Computed values

r²SCAN+rVV10 gives rhombohedral InSiSe$_{3}$ (space group R$\bar{3}$) a calculated band gap E$_{g}$ of 1.29 eV. r²SCAN predicts that the (121) surface of Ba2Pt3Ge5 (space group Ibam) has a surface formation energy of 0.84 J/m2. r²SCAN predicts that the (110) surface of YGaN2 (space group Pmc21) has a surface formation energy of 1.16 J/m2. phonons alone in PBEsol, at 300 K predicts that Zr2InC MAX phase (space group P63/mmc) has an electron mean free path λ (300 K) of 14.8 nm. r²SCAN+rVV10 gives rhombohedral GaZnAsS (space group R3m) a largest longitudinal-mode acousto-optic figure of merit of 19.18 10⁻¹⁵ s³/kg, a largest Brillouin scattering figure of merit n⁷p²/ρv of 130 10⁻⁹ m² s/kg, a pressure coefficient of the mean refractive index of -9.22 10⁻³ per GPa and a maximum stress-optic constant C of 18.64 per TPa. r²SCAN predicts that cubic Pt$_{4}$Na$_{3}$Ge$_{4}$ (space group I$\bar{4}$3m) has a magnetic moment per atom of 0.00 μB/atom. r²SCAN0 gives zircon-type hafnium(IV) silicate a calculated minimum direct band gap of 8.88 eV, a D$_{calc}$ of 7.04 g/cm³ and an energy above the convex hull of competing phases of -44 meV/atom. As measured, it has a density of 6.97 g/cm³ (hafnon (zircon type)). r²SCAN gives monoclinic Zr$_{2}$Hf$_{2}$C$_{3}$ (space group C2/c) a formation energy from the elements of -0.96 eV atom⁻¹. r²SCAN+rVV10 gives half-Heusler BiNiSc a maximum directional lattice thermal conductivity at room temperature from the Boltzmann transport equation with r2SCAN of 12.04 W/mK. r²SCAN+rVV10 gives LaAsP4 (space group P21/m) a bulk modulus B of 60 GPa. r²SCAN+U predicts that cubic MoTl$_{2}$NaF$_{6}$ (space group Fm$\bar{3}$m) has a bulk modulus B of 50 GPa. HSE06+D3 gives hexagonal lead diselenide (space group P6$_{3}$mc) a formation energy from the elements of -0.07 eV atom⁻¹. HSE06 gives γ-erbium pyrosilicate (remark: 4f levels left out) a calculated band gap E$_{g}$ of 6.73 eV. r²SCAN predicts that cubic Al$_{12}$Mg$_{16}$Tm (space group I$\bar{4}$3m) (remark: 4f moments left out) has a magnetic moment per atom of 0.00 μB/atom. PBEsol with the coupling to phonons, with spin-orbit coupling gives rhombohedral TaZrC$_{2}$ (space group R$\bar{3}$m) an electronic specific heat coefficient γ including spin-orbit coupling of 4.08 mJ/(mol K²). r²SCANh gives monoclinic Ti$_{6}$Sr$_{2}$O$_{11}$N$_{2}$ (space group Cm) a static dielectric constant of 40.8. r²SCAN gives orthorhombic Zr$_{3}$S (space group Cmcm) a D$_{calc}$ of 6.48 g/cm³, an energy above the convex hull of competing phases of 28 meV/atom, an energy of cohesion of 5.90 eV atom⁻¹ and a DOS(E$_{F}$) of 0.50 per eV per atom. HSE06 gives monoclinic VBa$_{2}$Cl$_{6}$ (space group P2$_{1}$/c) a Λ at κ$_{cum}$/κ$_{L}$ = 0.5 (HSE06 phonon BTE, 300 K) of 19.0 nm and a τ$_{4ph}$⁻¹/τ$_{tot}$⁻¹ for heat-carrying phonons at room temperature (HSE06, Boltzmann equation) of 9.4 %. HSE06 predicts that trigonal Ta$_{2}$Mn$_{4}$O$_{9}$ (space group P$\bar{3}$c1) (remark: without scattering by spins) has a lattice thermal conductivity along the a axis at room temperature from the Boltzmann transport equation with HSE06 of 3.52 W/mK, a lattice contribution to the thermal conductivity along b at room temperature (Boltzmann transport, HSE06 hybrid functional) of 3.52 W/mK, a c-axis lattice thermal conductivity at room temperature from the Boltzmann transport equation with HSE06 of 4.13 W/mK, an isotropic average of κ$_{l}$ at room temperature in the absence of isotopic disorder (HSE06 Boltzmann transport calculation) of 3.73 W/mK and a lattice thermal conductivity along the most conductive direction at room temperature from the Boltzmann transport equation with HSE06 of 4.13 W/mK. r²SCAN predicts that Nd2MnGa6 (space group Fm-3m) (remark: 4f moments left out) has a largest local moment of 3.18 μ_B, a magnetic polarization J of 0.18 T, a magnitude of the spin polarization at the Fermi level of 3 % and a FM stabilisation energy against the most favourable competing order of 13 meV per magnetic atom. HSE06 predicts that monoclinic AlCsS$_{2}$ (space group C2/c) has a calculated minimum direct band gap of 4.25 eV and a bandgap calculated with spin–orbit coupling (SOC) of 4.25 eV. r²SCAN, with independent particles predicts that Heusler InNi$_{2}$Sc has an extinction coefficient κ of the film at a wavelength of 365 nm of 2.10 and a 365 nm refractive index (RI) of the film of 2.56. perturbation theory (r²SCAN) predicts that rhombohedral In$_{2}$Mg$_{3}$Se$_{6}$ (space group R$\bar{3}$m) (temperature: 900, bands: hse06, carriers: electrons, doping: 19) has an AMSET input high-frequency relative permittivity of 6.2. Boltzmann equation in the hybrid HSE06 gives orthorhombic Zn$_{2}$PN$_{3}$ (space group Cmc2$_{1}$) a coherence fraction κ$_{C}$/κ$_{L}$ at room temperature (HSE06, BTE) of 0.65 %, a lattice thermal conductivity anisotropy ratio κ$_{max}$/κ$_{min}$ at room temperature (BTE, HSE06) of 1.23, a lowest principal lattice thermal conductivity (LTC) at room temperature from an HSE06 phonon BTE calculation of 26.46 W/mK, an avg. phonon linewidth/frequency (300 K, BTE, HSE06) of 1.07 % and an orientation-averaged phonon thermal conductivity at room temperature calculated with the HSE06 hybrid functional of 29.4 W/mK.